DFT results

When Al_Rh at the asymmetric Σ75 (3 -4 0)/(2 -11 10) GB (θ = 52.2°) in CsCl-structured RhAl (6.01 antisites per square nanometer, most stable of the structures examined) is calculated with PBEsol + Landauer transport (remark: the same calculation in r2SCAN missed its lab check on pure metals' clean boundaries; includes any change in the boundary's own structure), the specific resistance added to the clean boundary's is -0.66 fΩ m².
When 1T-HfSe2 (monolayer, free-standing), defect: Cl adatom is calculated with dielectric-dependent range-separated hybrid r2SCAN, the most stable charge with Fermi level in mid gap is -1 e, the highest stable charge is 1 e and the lowest stable charge is -1 e.
When a substitutional oxygen impurity at the phosphorus site in zinc-blende InP (charge 0, spin 1/2, about Td symmetry, nucleus: P with 4 In at 2.55 to 2.58 Å, 4.09 Å from the atom with the most spin, mean of 12 alike) is calculated with PBEsol on HSE06 geometries (remark: the isotropic part lacks core polarization; in a test radical the isotropic part was over 25% off the all-electron value), the isotropic ³¹P hyperfine coupling a is 39.8 MHz and the axial ³¹P hyperfine coupling b (A∥ = a + 2b) is 5.70 MHz.
When a Ga atom (bonded to 4 O at 1.86 to 1.87 Å) in amorphous In-Ga-Zn oxide (In:Ga:Zn = 1:2:1) (defect-free, quenched sample 4) is calculated with r2SCAN with semicore states (remark: such values missed their lab check; a learned potential made the glass), the quadrupole coupling C_Q of ⁷¹Ga is -5.3 MHz.
We ran r2SCAN+rVV10 on a free-standing (100) film of 2 cation layers cut from non-polar orthorhombic (Pbcn) Hf0.5Zr0.5O2 (indexed on a 4.9 × 5.7 × 5.2 Å cell, Hf and Zr in alternate planes, bare) (remark: not checked against measurements; the film left that phase as it relaxed, and what it became depends on the search) and found that its mean cation Bader charge in cation layer 1 (counted from the surface, mean of both faces) is 2.61 e.
When TiCl4 on an initially clean (110) surface of NiAl (not dissociated, surface concentration 1.08E14 cm-2) is calculated with rev-vdW-DF2 (remark: the same calculation in r2SCAN+rVV10 missed its lab check), the adsorption energy (negative if bound) is -1.60 eV.
We ran r2SCAN+rVV10 on the etch step CHF3(g) → CHF2 (on 1 Ge) + F (on 1 Ge) (CHF3 breaking its C-F bond) on bare Ge(100), with buckled dimers (p(2×2)) (1.28 nm² cell) and found that its zero-point correction to the activation barrier (from the adsorbed state) is -0.06 eV, its zero-point correction to the transition-state energy (relative to the separated reactants) is -0.05 eV, its zero-point correction to the adsorption energy before reaction is 0.01 eV and its zero-point correction to the reaction energy (from the separated reactants to the product) is -0.03 eV.
We ran rev-vdW-DF2 on gaseous RhC8ClH12, the monomer of Rh2(cod)2Cl2 (from the crystal with space group P21/c, 4 formula units per primitive cell) and found that its dipole moment is 4.99 D.
When the thermal ALD cycle Rh(CH2CHCH2)3 / purge / NH3 / purge for Rh on Rh(111) (doses: 10 Pa for 2 s then 100 Pa for 10 s, with 5 s purges) is calculated with a mean-field microkinetic model on r2SCAN+rVV10//rev-vdW-DF2 (worse than guessing on published processes) (remark: this model missed its lab check; the model has no sink for the precursor's carbon, so any that stays limits growth; the slab's lower magnetic state isn't used; self-limited growth), the net Rh growth per cycle (400 °C) is 1.5 atoms/nm².
We ran PBEsol ΔSCF on r2SCAN+rVV10 geometries on an S atom (in SH; bonded to H, and to Al of the surface) of reacted H2S (split into SH (on Al) and H (on N)) on pristine AlN (10-10) facet (1.08 nm⁻² coverage) (remark: not checked against measurements; other products may be lower) and found that its core-level S 2p3/2 binding-energy shift (relative to S bonded to 2 H in gaseous H2S) is -3.44 eV.
We ran r2SCAN on r2SCAN+rVV10 geometries on the adsorbed product of the step SiMe3* → SiMe2* + Me* (earlier: SiMe3(NMe2) dissociates at its bond to NMe2) on clean Co(0001) surface (1.19 nm⁻² coverage) (remark: the product may have lower forms) and found that its work function with the adsorbate is 3.69 eV.
We ran r2SCAN+rVV10 on the removal of one surface atom as H2O(g) on reorganized form of the bare monoclinic HfO2 (001) facet after HF adsorption to a coverage of 8.5 nm⁻² (A = 1.05 nm² per surface cell) (remark: not checked against measurements; a rebuilt layer, which a real surface needn't reach; an upper bound) and found that its removal energy (at the easiest site found, with any ligands taken from the surface) is 1.01 eV.
When a C atom (in C6H15NSi; bonded to H, N and 2 C; one of 2 alike) of reacted SiH3(NiPr2) (split into C6H16NSi (on W) and H (on W)) on clean W(110) surface (0.88 nm⁻² coverage) is calculated with PBEsol ΔSCF on r2SCAN+rVV10 geometries (remark: not checked against measurements; other products may be lower), the core-level C 1s binding-energy shift (relative to C bonded to H, N and 2 C in gaseous SiH3(NiPr2), after adding the adsorbate-free surface's work function) is -0.74 eV.
When the electron-impact fragmentation of MoH(CO)4 gas into the anion MoH(CO)3⁻ and the cation CO⁺ is calculated with B2GP-PLYP-D3(BJ)//ωB97X-D3(BJ) (remark: not checked against measurements), the thermochemical threshold energy at 0 K is 12.44 eV.
We ran PBE0-D3(BJ)//ωB97X-D3(BJ) on gaseous Cu(CO)2⁻ (triplet, anion of: dicarbonylcopper) (remark: the singlet is spin-contaminated, so the true gap is probably about twice this) and found that its electronic energy of the singlet relative to the triplet is 0.17 eV.
When a complex of a substitutional nitrogen impurity at the oxygen site and a substitutional nitrogen impurity at the oxygen site in alpha-quartz SiO2 (charge -1, spin 1/2, about C1 symmetry, nucleus: Si with 2 N at 1.64 to 1.67 Å and 2 O at 1.65 Å, 1.67 Å from the atom with the most spin) is calculated with HSE06 (remark: HSE06, which gave the structure, may spread the hole too far; the isotropic part lacks core polarization), the principal ²⁹Si hyperfine value (smallest in size) is 43.7 MHz, the principal ²⁹Si hyperfine value (middle in size) is 45.1 MHz and the principal ²⁹Si hyperfine value (largest in size) is 48.0 MHz.